Simulation summary

DFT (r2SCAN) run on antiperovskite manganese nickel nitride finished: ε1 at 633 nm = 3.5, imaginary part of the dielectric constant at a wavelength of 633 nm = 19
r²SCAN+rVV10 run on (NH4)2PdCl6 (space group Fm-3m) finished: chlorine 3p occupation number per atom = 5.4, normalized first moment of the occupied Cl 3p projected density of states about the VBM = -1.47 eV
r²SCAN+rVV10 run on monoclinic lithium protactinium tin selenide (Li2PaSn3Se6) (space group C2/m, no. 12) finished: selenium 4p occupation number per atom = 4.6, normalized first moment of the occupied Se 4p projected density of states about the VBM = -3.41 eV
DFT (r2SCAN) run on tetragonal intermetallic ScCu2Zn9 (space group I41/amd, no. 141) finished: PDOS(EF) of scandium 3d orbitals per eV per atom of Sc = 0.95, PDOS(EF) of copper 3d orbitals per eV per atom of Cu = 0.057, PDOS(EF) of zinc 3d orbitals per eV per atom of Zn = 0.005
hybrid DFT (HSE06) run on monoclinic K2YSbSe4 (space group P2/m, no. 10) finished: theoretical Eg (direct) = 2.04 eV, theoretical Eg (with SOC) = 1.91 eV, theoretical minimum direct band gap with spin-orbit coupling = 1.96 eV
r²SCAN+rVV10 run on CsRbBr2 (space group P4/mmm) finished: conduction-band density-of-states effective mass = 0.32 mₑ, NC (300 K) = 4.5e+18 per cm³, gap to the next-higher conduction band = 0.31 eV, hole effective mass mh* = 1.7 mₑ, m*_DOS,h = 5.1 mₑ, valence-band effective DOS at room temperature = 2.9e+20 per cm³
DFT (r2SCAN) run on Sr6MgAg5 (space group Immm) finished: bulk resistivity times mean free path along the axis where the product is largest = 15.4 ×10⁻¹⁶ Ω m²
r²SCAN+rVV10 run on orthorhombic barium gold tin selenide (Ba2AuSnSe5) (space group Cmc21, no. 36) finished: mean net atomic charge of Ba from Bader analysis = 1.44 e, mean net atomic charge of Au from Bader analysis = -0.04 e, mean net atomic charge of Sn from Bader analysis = 1.34 e, mean net atomic charge of Se from Bader analysis = -0.84 e